Computed values

We ran r²SCAN on Pb$_2$MgReO$_6$ (Fm$\bar{3}$m) and found that its absolute value of the spin moment μ$_S$ at the Re site (SOC included) is 0.45 μB and its net spin magnetic moment including spin–orbit interaction is 0.95 μB per formula unit.

We ran r²SCAN on Y$_4$PdIn (F$\bar{4}$3m) and found that its absolute value of the nuclear quadrupole coupling constant of indium is 221 MHz and its position of the highest-frequency peak in the indium NQR spectrum is 36.9 MHz.

We ran r²SCAN on Ca$_2$ZnIn (Fm$\bar{3}$m) and found that its compression modulus is 38 GPa.

When Li$_4$Ba$_2$InSb$_3$ (P$\bar{4}$m2) is calculated with r2SCAN+rVV10, the cell volume per atom is 26 Å3/atom.

When SrFeOsO$_6$ (P312) is calculated with r2SCAN+U, the absolute value of the spin moment μ$_S$ at the Fe site (SOC included) is 3.93 μB, the absolute value of the spin moment μ$_S$ at the Os site (SOC included) is 0.38 μB and the net spin magnetic moment including spin–orbit interaction is 4.08 μB per formula unit.

When TeSe (P2$_1$2$_1$2$_1$) is calculated with r2SCAN+rVV10, the E(VB) − E(VB−1) is 0.00 eV.

When MgZr$_2$C (P6$_3$/mmc) is calculated with r²SCAN, the compression modulus is 92 GPa.

When ScTi$_2$Ni$_4$Ge$_4$ (Immm) is calculated with r²SCAN, the Sc 3d electron count per atom (filled states) is 2.0, the scandium 3d band centre (filled states only, Fermi level at zero) is -2.30 eV, the Ti 3d electron count per atom (filled states) is 2.9, the titanium 3d band centre (filled states only, Fermi level at zero) is -2.13 eV, the Ni 3d electron count per atom (filled states) is 8.9 and the nickel 3d band centre (filled states only, Fermi level at zero) is -2.34 eV.